Simulation summary

Crystal, Space group, Method, Result
SrTeO3, #14, r²SCAN shifted to the HSE06 gap, "n(589 nm) at 13° from the a axis 1.85; n (E ∥ b, λ = 589 nm) 1.94; 589 nm refractive index for polarization 23° off the c-axis 1.99"
Ti3Fe4Ge2Si2, #71, DFT-r2SCAN, EFG Vzz (Fe) -3.81 ×10²¹ V/m²; EFG asymmetry parameter η at the Fe site 0.18; EFG Vzz (Ge) 8.91 ×10²¹ V/m²; EFG asymmetry parameter η at the Ge site 0.93; magnitude of e²qQ/h at the Ge site 42.2 MHz; highest nuclear quadrupole resonance frequency of germanium 6.51 MHz
CaCu5Al7, Imm2, DFT-r2SCAN, mean atomic volume 14.7 A^3/atom
Ca2CrRuO6, #12, r²SCAN+U shifted to the HSE06 gap, calculated onset energy in excess of the band gap Eg 0.22 eV; photon energy hν at the 10 per micron onset of direct absorption 2.27 eV; optical absorption coefficient for vertical transitions at a wavelength of 589 nm 1.4 per μm; limiting efficiency of a 0.5-micrometre-thick solar cell based on the direct absorption spectrum 19.1 %